Calculated properties

## Pd2GeO6 [C2/m], sheet, 2 layers
HLE16 results
hole effective mass mh* harmonically averaged over directions: 3.281 m_e